CH/Co(0001)
functional: rev-vdW-DF2
remark: this method missed its lab check
ΔE_form (ref. CH4(g) and H2(g)): 1.01 eV

cyclo[CH2CH2CH2CH2CH2] adsorbed on Mo/N-terminated β-Mo2N(001)
functional: r²SCAN+rVV10//rev-vdW-DF2
remark: the same calculation in rev-vdW-DF2 missed its lab check on binding energies
Gibbs free energy change on adsorption (harmonic) at 200 °C and 10 Pa: 0.40 eV
Gibbs free energy change on adsorption (harmonic) at 300 °C and 10 Pa: 0.64 eV
Gibbs free energy change on adsorption (harmonic) at 400 °C and 10 Pa: 0.88 eV

bare TiN(100), (3-aminopropyl)triethoxysilane adsorbed, 1.16 nm² cell, gas at 10 Pa
functional: transition-state theory on r²SCAN+rVV10
remark: not checked against measurements; crowded by its periodic images
lg θ_eq for molecular adsorption at 250 °C, with no reactions considered: 0.0

bare RuAl(110), surface Ru atom (bonded to 6 Al and 4 Ru, and to Al of the adsorbate; level with the adsorbate-free surface's top heavy atom) beside reacted AlCl3 (split into AlCl2 (on Ru) and Cl (on Al and Ru)), coverage 1.00 per nm²
functional: r²SCAN+rVV10
remark: other products may be lower
shortest Ru–Al bond: 2.54 Å
d_max(Ru–Al): 2.62 Å
smallest bond length d(Ru–Ru): 2.77 Å
maximum bond distance r_max(Ru–Ru): 3.14 Å
distance from surface Ru to the bonded Al atom of the adsorbate: 2.42 Å

atomic S adsorbed on a-HfO2 with 6.7 OH nm⁻², surface coverage 0.84 /nm²
functional: r²SCAN+rVV10
remark: one small patch, and a learned potential made the glass; a bond of the surface opens
shortest bond from adsorbate S to surface O: 1.74 Å

amorphous Si3N4 with 4.3 F and 4.3 NH per nm², reaction SiMe3(NMe2) → SiMe3* + NMe2* (opening one of the surface's Si-N bonds; SiMe3(NMe2) = (dimethylamino)trimethylsilane), 1.16 nm² cell, gas at 10 Pa
functional: transition-state theory on optB88-vdW//r²SCAN+rVV10
remark: r2SCAN+rVV10 missed its lab check on sticking probabilities; its edge-sharing tetrahedra may be unusually reactive; one patch of a glass that a learned potential made; the saddle covers only part of the step; the slab has a lower form; with estimated vibrations
Arrhenius activation energy at 250 °C, relative to the adsorbed state: 1.04 eV
lg(k/s⁻¹) for the reaction starting from the adsorbed state, 250 °C: 0.6
log10 k_r (reverse reaction, k_r in s⁻¹) at 250 °C: 2.5
lg(r_f / s⁻¹) per site, reverse reaction excluded, T = 250 °C: -5.5

wurtzite AlN with Mg on 12.5% of the cation sites and Si on 12.5% of the cation sites, stress-free, one quasi-random Al36Mg6Si6N48 cell
functional: r²SCAN+rVV10
mean Z*_⊥(Al), perpendicular to c: 2.55 e
mean c-axis Born effective charge of Al: 2.70 e
mean Z*_⊥(Si), perpendicular to c: 3.10 e
mean c-axis Born effective charge of Si: 3.18 e
mean Z*_⊥(Mg), perpendicular to c: 1.81 e
mean c-axis Born effective charge of Mg: 1.97 e

Si vacancy near the interface of SiO2 on 4H-SiC(11-20), at a depth of 2.2 Å in the 4H-SiC from interface 2, site bound to 4 C
functional: HSE06
remark: one site in one model; the defect moves or rebonds away from this site; includes a wider rearrangement of the stack; this method missed its lab check
+2/+1 CTL referenced to the 4H-SiC VBM: 1.20 eV
+2/+1 transition level below the CBM of 4H-SiC: 1.93 eV
(+2/+1) charge transition level above the a-SiO2 VBM: 3.32 eV
trap level (+2/+1) below E_C of a-SiO2: 4.16 eV
+1/-1 CTL referenced to the 4H-SiC VBM: 2.30 eV
+1/-1 transition level below the CBM of 4H-SiC: 0.83 eV